hybrid DFT (HSE06) gives Sn_Hf-Ca_Hf in baddeleyite-type hafnia (charge -1, spin 1/2, about C1 symmetry, nucleus: Ca with 7 O at 2.19 to 2.44 Å, part of the defect, 2.44 Å from the atom with the most spin) (remark: this charge is never the stable one; the isotropic part lacks core polarization) an A_iso(⁴³Ca) of -6.09 MHz and an anisotropic ⁴³Ca hyperfine constant b (A∥ = a + 2b) of -1.50 MHz.

DD-PBE0 on HSE06 geometries gives Ca_Y-Ca_Y in C-type yttria (charge -1, spin 1/2, on the Y site with 6 O at a mean 2.28 Å and the Y site with 6 O at a mean 2.28 Å, about C1 symmetry, nucleus: Ca with 6 O at 2.30 to 2.49 Å, part of the defect, 2.49 Å from the atom with the most spin) (remark: this charge is never the stable one; the isotropic part lacks core polarization) an A_iso(⁴³Ca) of 1.44 MHz and an anisotropic ⁴³Ca hyperfine constant b (A∥ = a + 2b) of -0.24 MHz.

DD-PBE0 on HSE06 geometries gives the Ca_Si defect in 4H-silicon carbide (4H polytype, charge -1, spin 1/2, on the quasi-cubic site of Si, about Cs symmetry, nucleus: Ca with 5 C at 2.23 to 2.95 Å, part of the defect, 2.23 Å from the atom with the most spin) (remark: the isotropic part lacks core polarization) an A_iso(⁴³Ca) of -4.24 MHz and an anisotropic ⁴³Ca hyperfine constant b (A∥ = a + 2b) of -8.71 MHz.

PBEsol on HSE06 geometries predicts that Sc_Ga-Ca_Ga in α-gallium nitride (charge 0, spin 1/2, about C1 symmetry, nucleus: Ca with 4 N at 2.19 to 2.25 Å, part of the defect, 2.25 Å from the atom with the most spin) (remark: the isotropic part lacks core polarization) has an A_iso(⁴³Ca) of 3.81 MHz and an anisotropic ⁴³Ca hyperfine constant b (A∥ = a + 2b) of -5.04 MHz.

DD-PBE0 on HSE06 geometries gives Y_Al-Ca_Al in alpha-aluminum oxide [R-3c] (charge 0, spin 1/2, about C1 symmetry, nucleus: Ca with 6 O at 2.04 to 2.47 Å, part of the defect, 2.47 Å from the atom with the most spin) (remark: the isotropic part lacks core polarization) an A_iso(⁴³Ca) of 4.40 MHz and an anisotropic ⁴³Ca hyperfine constant b (A∥ = a + 2b) of -0.66 MHz.

hybrid DFT (HSE06) gives Ca on Al's site next to Ca on Al's site in wurtzite AlN [P63mc] (charge +1, spin 3/2, about C1 symmetry, nucleus: Ca with 5 N at 2.16 to 2.73 Å, part of the defect, 2.28 Å from the atom with the most spin) (remark: the ground state is unsure; the isotropic part lacks core polarization) an A_iso(⁴³Ca) of -7.48 MHz and an anisotropic ⁴³Ca hyperfine constant b (A∥ = a + 2b) of -2.62 MHz.

PBEsol on HSE06 geometries predicts that Vac_O-Ca_Ga in β-gallium(III) oxide [C2/m] (charge +2, spin 1/2, on the Ga site with 4 O at a mean 1.84 Å and the O site with 3 Ga at a mean 1.91 Å, about C1 symmetry, nucleus: Ca with 5 O at 2.10 to 2.71 Å, part of the defect, 2.34 Å from the atom with the most spin) (remark: the isotropic part lacks core polarization) has an A_iso(⁴³Ca) of 2.36 MHz and an anisotropic ⁴³Ca hyperfine constant b (A∥ = a + 2b) of -0.14 MHz.